Computed values

Q: What does rigid-ion Morse (force field) give for MgZnO2 [R3m] (at 2 GPa)?
A: The V/N is 11.7 Å^3/atom.